Computed values

Task: estimate the BEEF-vdW result for Pt substituting for Co in IrRhCoCu (P3m1) (1 in 9) (remark: doubtful: it includes the strain energy of another functional's geometry).
Answer: substitution energy 0.20 eV

Task: estimate the r2SCAN+rVV10 result for ZrTiN (C2/m).
Answer: formation energy -1.42 eV/atom

Q: What does HSE03 give for the (001) surface of RuRh5Al6 (Immm) (18.9 Å film)?
A: The calculated band gap is 0.00 eV.

Task: estimate the DFT (PBEsol) result for PtAg2 (P-3m1).
Answer: volume 15.9 Å³/atom

Task: estimate the AM05 result for the (001) facet of VW (#227) (12.2 Å film).
Answer: net magnetic moment 0.29 μB/atom

Task: estimate the r2SCAN meta-GGA result for P replacing S (next to 2 Mo and 1 Ta) in a sheet of TaMoS$_{2}$Se$_{2}$ (1 in 12) (remark: doubtful).
Answer: work function 5.74 eV

Q: What does PET-OMat-S (machine-learned potential) give for a neutral Mo-on-W antisite (site 2 of 2) in TiW2MoAl12 (Pmm2) (32-atom cell, from the pure elements)?
A: The formation energy is -0.60 eV.

Q: What does optB88-vdW give for the (110) facet of La$_{3}$Ru$_{2}$Cu$_{4}$ (#12) (7.8 Å film)?
A: The work function is 3.46 eV.

Task: estimate the r2SCAN+rVV10 result for Zn replacing Mn in V$_{2}$CrMn (#123) (1 in 8).
Answer: density of states within about 0.4 eV of the Fermi level 0.676 states/eV per atom

Task: estimate the PET-OMAD-S (machine-learned potential) result for the neutral Te vacancy (site 1 of 4) in Sn$_{2}$Ge$_{3}$SeTe$_{4}$ (#8) (30-atom cell, from the pure elements) (remark: doubtful: it includes the strain energy of another functional's geometry).
Answer: formation energy 2.53 eV

Q: What does MS-B86bl give for Zr$_{8}$Si (#139) (remark: doubtful: it includes the strain energy of another functional's geometry)?
A: The formation energy is -0.15 eV/atom.

Q: What does DFT (PBEsol) give for ruthenium monoboride (#187)?
A: The density of states within about 0.2 eV of the Fermi level is 0.269 states/eV per atom and the mean Fermi velocity is 6.717 10⁵ m/s.

Task: estimate the BEEF-vdW result for the (001) facet of NiFe (#141) (12.4 Å film).
Answer: largest spin moment on one atom 3.010 μB

Task: estimate the AM05 result for the (001) facet of Nb$_{3}$CN$_{2}$ (#71) (18.8 Å film).
Answer: density of states within about 0.2 eV of the Fermi level 0.432 states/eV per atom

Task: estimate the PET-OMat-S (machine-learned potential) result for the (11$\bar{2}$0) facet of V$_{2}$Fe (#164) (8.1 Å film).
Answer: surface energy 2.72 J/m2

Task: estimate the HSE06 hybrid DFT result for a neutral Ti vacancy (site 1 of 2) in Ti6CO2 (Pnnm) (36-atom cell).
Answer: density of states within about 0.4 eV of the Fermi level 0.457 states/eV per atom

Q: What does HSE06 hybrid DFT give for Zr$_{2}$MoSi$_{2}$ (#127)?
A: The volume is 16.9 Å³/atom.

Q: What does HSE06 hybrid DFT give for Ru replacing Cu in SrCu$_{2}$O$_{3}$ (#65) (1 in 12) (remark: doubtful)?
A: The substitution energy is -4.99 eV.

Q: What does HSE06 hybrid DFT give for a (0001) film of Li (about 15 Å thick, with Mg for the outermost Li) (remark: doubtful)?
A: The work function is 3.87 eV.

Q: What does r2SCAN meta-GGA give for Mo replacing Ti (site 1 of 7) in Ti$_{13}$Nb$_{3}$ (#38) (1 in 26)?
A: The density of states within about 0.4 eV of the Fermi level is 1.376 states/eV per atom.

Task: estimate the DFT (PBEsol) result for a neutral Ga-on-Zr antisite defect (site 1 of 2) in Zr$_{6}$GaAl (#187) (48-atom cell).
Answer: density of states within about 0.4 eV of the Fermi level 0.875 states/eV per atom

Task: estimate the r2SCAN+SOC result for Pt$_{7}$In (#225).
Answer: density of states within about 0.4 eV of the Fermi level 0.989 states/eV per atom

Task: estimate the DFT (PBEsol) result for the (10$\bar{1}$0) facet of Y$_{2}$RuFe$_{3}$ (#194) (13.1 Å film).
Answer: net magnetic moment 0.88 μB/atom

Q: What does BLYP give for the (11$\bar{2}$0) facet of Au$_{2}$SnBi (#187) (8.9 Å film)?
A: The density of states within about 0.2 eV of the Fermi level is 0.471 states/eV per atom.

Q: What does optPBE-vdW give for HfIrPtNi (#47)?
A: The density of states within about 0.4 eV of the Fermi level is 0.673 states/eV per atom, the spin polarisation near the Fermi level is -7.05 % and the largest spin moment on one atom is 0.177 μB.

Task: estimate the DFT-LDA result for the neutral Sn vacancy in Ni$_{8}$Sn$_{2}$Sb (#71) (33-atom cell).
Answer: density of states within about 0.4 eV of the Fermi level 0.962 states/eV per atom

Task: estimate the r2SCAN meta-GGA result for KO2Cl (Cmcm).
Answer: calculated widest gap near the Fermi level 2.635 eV and calculated gap between filled and empty levels 2.635 eV

Q: What does r2SCAN+rVV10 give for Co substituting for Pt (4-fold site) in Ba2Pt3CuGe4 (C222) (1 in 9)?
A: The substitution energy is 1.73 eV.

Q: What does HSE06 hybrid DFT give for the (001) surface of UMoC2 (Pnma) (11.0 Å film)?
A: The calculated band gap is 0.00 eV.

Q: What does HSE06 hybrid DFT give for Pb3S2Te (P-1)?
A: The calculated widest gap near the Fermi level is 1.012 eV and the calculated gap between filled and empty levels is 1.012 eV.

Task: estimate the r2SCAN meta-GGA result for the (100) facet of Cs$_{2}$MnF$_{2}$Cl$_{4}$ (#139) (3.4 Å film).
Answer: largest spin moment on one atom 2.675 μB

Q: What does r2SCAN meta-GGA give for In10N2AsP3Sb4 (Pm)?
A: The density of states within about 0.4 eV of the Fermi level is 0.102 states/eV per atom.